We ran r2SCAN on Al₃CrLa₂ [R3̄m, no. 166] and found that its N_5d(E_F) of La in states/(eV·La atom) is 0.68, its N_4f(E_F) of La in states/(eV·La atom) is 0.10, its N_3d(E_F) of Cr in states/(eV·Cr atom) is 0.42 and its N_3p(E_F) of Al in states/(eV·Al atom) is 0.22.
When FeInPt₆ [P4/mmm, no. 123] is calculated with r2SCAN, the N_3d(E_F) of Fe in states/(eV·Fe atom) is 0.22, the N_5d(E_F) of Pt in states/(eV·Pt atom) is 0.82, the N_5s(E_F) of In in states/(eV·In atom) is 0.049 and the N_5p(E_F) of In in states/(eV·In atom) is 0.090.
We ran r2SCAN on Se₇Y₄ [P4̄2m, no. 111] and found that its N_4d(E_F) of Y in states/(eV·Y atom) is 0.14 and its N_4p(E_F) of Se in states/(eV·Se atom) is 0.090.
When Mg₄Pd₁₅Zn [P4/mmm, no. 123] is calculated with r2SCAN, the N_4d(E_F) of Pd in states/(eV·Pd atom) is 1.03 and the N_3d(E_F) of Zn in states/(eV·Zn atom) is 0.012.
We ran r2SCAN on Co₇Ge₃ [C2/m, no. 12] and found that its N_3d(E_F) of Co in states/(eV·Co atom) is 0.59, its N_4s(E_F) of Ge in states/(eV·Ge atom) is 0.042 and its N_4p(E_F) of Ge in states/(eV·Ge atom) is 0.18.
We ran r2SCAN on Ga₂MgNi₂Y [P3̄m1, no. 164] and found that its N_4d(E_F) of Y in states/(eV·Y atom) is 0.78, its N_3d(E_F) of Ni in states/(eV·Ni atom) is 0.67, its N_4s(E_F) of Ga in states/(eV·Ga atom) is 0.033 and its N_4p(E_F) of Ga in states/(eV·Ga atom) is 0.64.
We ran r2SCAN on Ni₆PtRh [P4/mmm, no. 123] and found that its N_3d(E_F) of Ni in states/(eV·Ni atom) is 1.21, its N_4d(E_F) of Rh in states/(eV·Rh atom) is 0.81 and its N_5d(E_F) of Pt in states/(eV·Pt atom) is 0.58.
We ran r2SCAN on Mg2Ni3In2 [R-3m] and found that its N_3d(E_F) of Ni in states/(eV·Ni atom) is 0.39, its N_5s(E_F) of In in states/(eV·In atom) is 0.043 and its N_5p(E_F) of In in states/(eV·In atom) is 0.32.